{"formula": "reaction RuOF4(g) + 2 N2H4(g) → Ru(s) + NHNH(g) + N2(g) + H2O(g) + 4 HF(g)", "xc": "ωB97M-V with measured sublimation enthalpies", "remark": "this method missed its lab check", "reaction enthalpy at 298 K [eV]": -6.17}